First-principles data

HgTe₂Tl₅ (space group #140), temperature: 300 by Boltzmann equation in r²SCAN => mean relative phonon linewidth at 300 K (BTE, r2SCAN) 37.77 %
freieslebenite (AgPbS₃Sb) by Boltzmann equation in r²SCAN => mean relative phonon linewidth at 300 K (BTE, r2SCAN) 9.93 %
Cs₂Te₃ (space group #36) by Boltzmann equation in r²SCAN+rVV10 => mean relative phonon linewidth at 300 K (BTE, r2SCAN) 3.91 %
CrGeLiO₄ (space group #91), temperature: 300 by Boltzmann equation in r²SCAN => mean relative phonon linewidth at 300 K (BTE, r2SCAN) 0.70 %, relative coherence contribution to the lattice thermal conductivity at 300 K (BTE, r2SCAN) 2.00 %
Li5ScO4 (space group Pbca), temperature: 300 by Boltzmann equation in r²SCAN => mean relative phonon linewidth at 300 K (BTE, r2SCAN) 3.03 %, relative coherence contribution to the lattice thermal conductivity at 300 K (BTE, r2SCAN) 22.74 %
monoclinic silver orthovanadate by Boltzmann equation in r²SCAN => mean relative phonon linewidth at 300 K (BTE, r2SCAN) 10.48 %
MgHg4Te5 (space group I-4), temperature: 300 by Boltzmann equation in r²SCAN+rVV10 => mean relative phonon linewidth at 300 K (BTE, r2SCAN) 10.11 %
Sc₂SnTe₄ (space group #62), temperature: 300 by Boltzmann equation in r²SCAN+rVV10 => mean relative phonon linewidth at 300 K (BTE, r2SCAN) 9.89 %